When the (111) tetragonal Ta5Nb3 surface in P4/mmm is calculated with DFT-r2SCAN, the surface energy γ is 2.60 J/m². We ran DFT-r2SCAN on orthorhombic ZrVIr in Amm2 and found that its bulk modulus B0 is 212 GPa. We ran DFT-r2SCAN on tetragonal Mg2CdZn2S5 in I-4m2 and found that its E_f is -1.21 eV atom⁻¹. When silver substituting for zinc (Ag_Zn) in orthorhombic HgZn3Se4 in Pmn2_1 is calculated with the study of a defect (r²SCAN+rVV10, against HSE06's band edges, with one trapped carrier's self-interaction removed), the mid-gap defect formation energy in the most favourable chemical-potential limit is 0.41 eV. When the (010) orthorhombic KLuZnTe3 surface in Cmcm is calculated with r²SCAN+rVV10, the surface energy γ is 0.29 J/m². When cubic Ta3In in Pm-3n is calculated with r²SCAN+rVV10, the net magnetization is 0.00 Bohr magnetons per atom. When LaPd2Pt3 in P6/mmm is calculated with r²SCAN with the RPA's correction, the average E_f of a set of vacancies after RPA correction is 1.78 eV. We ran HSEsol on cubic Tl24Mg3SnCl32 in Pm-3m and found that its volume is 33.2 Å3/atom.